Hf3Mn2Ag (110) (P4/mmm, tetragonal), 6.6 Å thick / DFT-PBEsol / average nearest-neighbor distance: 2.650 Å / slab thickness between the outermost nuclei: 4.612 Å / minimum interatomic distance: 2.562 Å
La4Ti2N4Te3S (Amm2, orthorhombic) / DFT-HSE06 / formation energy: -1.8 eV/atom
GaAl3BAs5 (R3m, rhombohedral) / DFT-HSE06 / volume: 21 Å^3/atom
Sr4Cu2Al3 (C2/m, monoclinic) / DFT-PBEsol / formation energy: -0.1 eV/atom